First-principles data

Formula, Symmetry, System, experiment, Method, Remark, Result
monoclinic InSe, "C2/m, #12", -, "InSe (ε and β): band gap 1.25 eV (298 K, direct, approximate)", rSCAN, -, calculated band gap 0.86 eV
BiCl3, Pm-3m, -2% biaxial strain in the (001) plane, -, GGA-PBEsol, -, "energy relative to the unstrained cell 10.46 meV/atom; mean in-plane stress, positive in tension -2.274 GPa"
ordered ScTa0.5Nb0.5O4, "I-4, #82", -, -, r²SCAN+D3(BJ)-ATM, doubtful: it includes the strain energy of another functional's geometry, formation energy -3.41 eV per atom
ordered InGa0.5Al0.5O3, "Cm, #8", "+3% (001) biaxial strain, out-of-plane dimension fixed", -, LDA, doubtful, hole mass (harmonic mean over directions) 1.892 m_e